Simulation summary

Q: What does hybrid DFT (HSE06) give for LaCuOS [P4/nmm] (at 5 GPa)?
A: The calculated smallest direct gap is 2.812 eV.
Experiment gives LaCuOS (tetragonal, P4/nmm) at ambient pressure an optical gap of 3.14 eV (direct).